Computed values

Q: What does PBEsol ΔSCF on r2SCAN+rVV10 geometries give for an F atom (bonded to B, and to Hf of the surface; F-B 1.57 Å, F-surface Hf 2.08 Å) of intact adsorbed BF3 on bare monoclinic HfO2(001) (coverage 0.95 per nm²) (remark: not checked against measurements; the surface is metastable, as it has a lower form; partly dissociated, with a bond stretched by over 18%; at best metastable, as a reacted form is lower; a bond of the surface opens)?
A: The ΔBE(F 1s) vs. F bonded to B in BF₃(g) is -2.32 eV.